DFT results

We ran DFT (PBE) on antifluorite Be₂Si and found that its mass per unit volume is 2.08 g/cm3, its cohesive energy (E_coh) is 3.77 eV per atom and its electronic density of states at the Fermi level N(EF) is 0.14 per eV per atom. We ran DFT (PBE) on cubic lanthanum antimonide (LaSb) in #216 and found that its mass per unit volume is 4.48 g/cm3, its energy above the lowest-energy combination of other phases is 542 meV atom⁻¹ and its cohesive energy (E_coh) is 4.20 eV per atom. When LaSb (Fm-3m) is measured, the cohesive energy is 913 kJ/mol, or 4.73 eV per atom (heats of formation). When rhombohedral calcium lutetium oxide (Ca₂Lu₂O₅) in #160 is calculated with DFT (r2SCAN), the mass per unit volume is 6.82 g/cm3, the energy above the lowest-energy combination of other phases is 167 meV atom⁻¹ and the cohesive energy (E_coh) is 6.41 eV per atom. We ran DFT (r2SCAN) on Ca4Gd3At17 in P1 and found that its mass per unit volume is 5.77 g/cm3 and its energy above the lowest-energy combination of other phases is 54 meV atom⁻¹. We ran DFT (r2SCAN) on monoclinic Be₂Sr₂SbAs₃ in #8 and found that its mass per unit volume is 5.03 g/cm3, its energy above the lowest-energy combination of other phases is 33 meV atom⁻¹ and its cohesive energy (E_coh) is 3.54 eV per atom. We ran DFT (PBE) on YGaF6 in P-31c and found that its mass per unit volume is 3.72 g/cm3, its energy above the lowest-energy combination of other phases is 16 meV atom⁻¹ and its cohesive energy (E_coh) is 5.07 eV per atom. We ran DFT (PBEsol) on rhombohedral sodium zirconium sulfide (NaZr₂S₄) in #166 and found that its mass per unit volume is 3.86 g/cm3 and its electronic density of states at the Fermi level N(EF) is 0.38 per eV per atom. When orthorhombic CsKPd intermetallic in #62 is calculated with DFT (PBE), the mass per unit volume is 3.72 g/cm3, the energy above the lowest-energy combination of other phases is 55 meV atom⁻¹ and the cohesive energy (E_coh) is 1.71 eV per atom. When orthorhombic lithium copper fluoride (Li₂CuF₄) in #64 is calculated with DFT (r2SCAN), the mass per unit volume is 3.41 g/cm3 and the cohesive energy (E_coh) is 4.06 eV per atom. We ran r2SCAN+rVV10 on triclinic MnCuOF₂ in #2 and found that its mass per unit volume is 4.90 g/cm3, its energy above the lowest-energy combination of other phases is 91 meV atom⁻¹ and its cohesive energy (E_coh) is 4.42 eV per atom. When rhombohedral copper iron oxide (CuFe₃O₆) in #146 is calculated with DFT (r2SCAN), the mass per unit volume is 5.54 g/cm3, the energy above the lowest-energy combination of other phases is 15 meV atom⁻¹ and the cohesive energy (E_coh) is 4.90 eV per atom. When tetragonal Zr₃V₂Ir₁₅ intermetallic in #123 is calculated with DFT (PBE), the mass per unit volume is 17.95 g/cm3, the energy above the lowest-energy combination of other phases is 7 meV atom⁻¹, the cohesive energy (E_coh) is 7.61 eV per atom and the electronic density of states at the Fermi level N(EF) is 0.58 per eV per atom. We ran r2SCAN+U on monoclinic manganese chromium oxide (MnCrO₃) in #9 and found that its mass per unit volume is 5.16 g/cm3. We ran DFT (r2SCAN) on rhombohedral lead mercury fluoride (PbHgF₆) in #148 and found that its mass per unit volume is 6.78 g/cm3, its energy above the lowest-energy combination of other phases is -11 meV atom⁻¹ and its cohesive energy (E_coh) is 2.97 eV per atom. We ran r2SCAN+rVV10 on orthorhombic AgCsBTe₂ in #21 and found that its mass per unit volume is 5.21 g/cm3, its energy above the lowest-energy combination of other phases is 188 meV atom⁻¹ and its cohesive energy (E_coh) is 3.37 eV per atom. We ran DFT (r2SCAN) on hexagonal cesium iodide (CsI) in #194 and found that its mass per unit volume is 2.93 g/cm3, its energy above the lowest-energy combination of other phases is 66 meV atom⁻¹ and its cohesive energy (E_coh) is 2.68 eV per atom. Experimentally, CsI (CsCl structure, Pm-3m) has a density of 4.52 g/cm³ (295 K). Experimentally, CsI (Pm-3m) has a cohesive energy of 2.68 eV per atom. We ran r2SCAN+U+rVV10 on monoclinic Mn₇S₂Cl₁₀ in #10 and found that its mass per unit volume is 3.22 g/cm3 and its energy above the lowest-energy combination of other phases is 19 meV atom⁻¹. We ran DFT (r2SCAN) on VRe5B3 in P2 (no spin) and found that its mass per unit volume is 16.58 g/cm3, its cohesive energy (E_coh) is 7.14 eV per atom and its electronic density of states at the Fermi level N(EF) is 0.436 per eV per atom. We ran r2SCAN+rVV10 on Ni(NH3)2I2 in C2/m and found that its mass per unit volume is 3.77 g/cm3, its energy above the lowest-energy combination of other phases is -24 meV atom⁻¹ and its cohesive energy (E_coh) is 3.31 eV per atom. We ran DFT (r2SCAN) on orthorhombic trititanium pentoxide (Ti₃O₅) in #63 and found that its mass per unit volume is 4.02 g/cm3, its energy above the lowest-energy combination of other phases is 5 meV atom⁻¹ and its electronic density of states at the Fermi level N(EF) is 0.33 per eV per atom. In experiments on Ti3O5 (β), the density is 4.29 g/cm³. When orthorhombic barium magnesium cadmium arsenide (Ba₂Mg₃CdAs₄) in #21 is calculated with r2SCAN+rVV10, the mass per unit volume is 4.92 g/cm3, the energy above the lowest-energy combination of other phases is 36 meV atom⁻¹ and the cohesive energy (E_coh) is 3.38 eV per atom. We ran DFT (PBE) on alpha-CrRbCl₃ and found that its mass per unit volume is 2.97 g/cm3, its energy above the lowest-energy combination of other phases is 86 meV atom⁻¹ and its cohesive energy (E_coh) is 3.23 eV per atom. We ran DFT (PBE) on rhombohedral thallium strontium iodide (TlSrI₃) in #161 and found that its mass per unit volume is 4.53 g/cm3, its energy above the lowest-energy combination of other phases is 16 meV atom⁻¹ and its cohesive energy (E_coh) is 2.81 eV per atom. We ran r2SCAN+rVV10 on I-copper tungsten sulfide in #121 and found that its mass per unit volume is 4.96 g/cm3 and its cohesive energy (E_coh) is 4.66 eV per atom.